Simulation summary

formula  case  functional  remark  result
substitutional Br at a site 2.2 Å below the Ir(111) surface  -  r2SCAN+rVV10 on rescaled rev-vdW-DF2 geometries  the same calculation in rev-vdW-DF2 missed its lab check on pure metals  substitutional formation energy E_f (μ_Br from gaseous HBr minus 1/2 H2, μ_Ir from bulk solid Ir) 4.78 eV; seg. energy (ref. like site at depth 4.4 Å, negative favors this site) -0.44 eV
P in place of one Mo atom 4.6 Å below the Si-terminated hexagonal MoSi2(10-11) surface  -  rev-vdW-DF2  this method missed its lab check on pure metals  formation energy of substitutional P at the Mo site relative to PH3(g) − 3/2 H2(g) and Mo(s) 3.85 eV
one Ru atom in Mo(100) (substitutional site, top surface layer)  -  r2SCAN+rVV10 on rescaled rev-vdW-DF2 geometries  the same calculation in rev-vdW-DF2 missed its lab check on pure metals  formation energy of substitutional Ru on the Mo site (referenced to the elemental solids) -0.31 eV; seg. energy (ref. like site at depth 4.6 Å, negative favors this site) -0.71 eV
Mo_Cu substitutional defect in amorphous Cu50Ta50  site-averaged  RPBE on r2SCAN geometries  not checked against measurements; a learned potential made the glass; only 2 sites gave a value  substitutional formation energy referenced to bulk Mo and bulk Cu 0.32 eV
Br_Pt defect 4.0 Å beneath the Si-terminated (011) surface of PtSi  lattice constants ordered b < a < c  RPBE on rescaled rev-vdW-DF2 geometries  the same calculation in rev-vdW-DF2 missed its lab check on pure metals; metastable, as a structure with a displaced host atom lies over 1 eV lower  substitutional formation energy E_f (μ_Br from gaseous HBr minus 1/2 H2, μ_Pt from bulk solid Pt) 5.65 eV
stepped Ru(10-15) with one Ru atom at a depth of 3.9 Å replaced by C  C displaced from the lattice site after relaxation  BEEF-vdW on rescaled rev-vdW-DF2 geometries  the same calculation in rev-vdW-DF2 missed its lab check on pure metals  ΔE for host + CH4(g) → host with C in place of one Ru + 2 H2(g) + Ru(s) 4.28 eV
B in place of one Ti atom 4.7 Å below the Si-terminated C54-TiSi2(111) surface  axes a < b < c, B relaxes off the site  rev-vdW-DF2  this method missed its lab check on pure metals; the clean surface is partly reconstructed; metastable, as the impurity lies lower away from the site  formation energy of substitutional B at the Ti site relative to BH3(g) − 3/2 H2(g) and Ti(s) 3.68 eV
Ni/Si-terminated NiSi(111) with one Si atom 2.5 Å below the surface replaced by B  lattice constants ordered b < a < c  BEEF-vdW on rescaled rev-vdW-DF2 geometries  the same calculation in rev-vdW-DF2 missed its lab check on pure metals  formation energy of substitutional B at the Si site relative to BH3(g) − 3/2 H2(g) and Si(s) 0.39 eV; seg. energy (ref. like site at depth 4.9 Å, negative favors this site) -0.06 eV